First-principles data

Task: estimate the BLYP result for AlGaIn2Sb4 (R3m, rhombohedral) (remark: doubtful: it includes the strain energy of another functional's geometry).
Answer: ΔE_f -0.21 eV/atom

Q: What does r2SCAN give for Cu3AuPd2 (P4/mmm, tetragonal)?
A: The ΔE_f is -0.13 eV/atom.

Task: estimate the LDA result for AlGaInSb3 (Cmc21, orthorhombic).
Answer: ΔE_f -0.13 eV/atom

Q: What does r²SCAN+rVV10 give for In2HgSe2Te2 (C2, monoclinic)?
A: The ΔE_f is -0.47 eV/atom.